Simulation summary

| compound | system | theory | remark | result |
|---|---|---|---|---|
| α-cristobalite SiO2(101) with 4.9 single silanols per nm² | C atom (in C4H10AlO4; bonded to 3 H and Al) of the adsorbed product of the step O-AlMe(OiPr)* + O3 → O-AlMe(OCMe2-OOOH)* (earlier: AlMe2(OiPr) monomer binds at O-H and loses Me as CH4), coverage 0.61 per nm² | r2SCAN on r2SCAN+rVV10 geometries | the product may have lower forms | ground-state Bader charge of C -0.71 e; Bader charge of C with the core hole (hole charge included) -1.35 e; number of electrons gained by the adsorbate on core-hole formation from Bader analysis, which overestimates the charge transfer 0.09 |
| bare a-InGaZnO4 surface | C atom (bonded to H and 2 C; one of 3 alike) of intact adsorbed pyridine, coverage 0.86 per nm² | r2SCAN on r2SCAN+rVV10 geometries | one small patch, and a learned potential made the glass | ground-state Bader charge of C -0.09 e; Bader charge of C with the core hole (hole charge included) -1.24 e; number of electrons gained by the adsorbate on core-hole formation from Bader analysis, which overestimates the charge transfer 0.13; difference between the highest and lowest initial-state C 1s shifts of like atoms 0.39 eV |